Simulation summary

According to PBEsol, a Nb atom occupying a Mo lattice site complexed with interstitial H in 2H-molybdenum disulfide [P6_3/mmc, #194] (2H polytype, at the measured lattice, charge 0, Cs symmetry, local vibrational mode: the 3rd highest of 3, a bend or wag of H across its bond to S) (remark: the structure may be metastable in r2SCAN; may lie within the host's longitudinal optical band) has a ν_harm of 455 cm^-1.
At the r2SCAN + T-matrix and Boltzmann transport level, interstitial H in zinc-blende GaP [F-43m] (charge -1, no free-carrier scattering, 1e20 defects/cm³, 300 K, relaxation-time approximation) (remark: this method missed its lab check on dopants that give free carriers; the defect's scattering is probably a little low; may not be converged in the phonon mesh) shows a phonon frequency f_50 at 50% of the accumulated κ_ph of 1.4 THz and a phonon MFP at 50% thermal conductivity accumulation of 510 nm.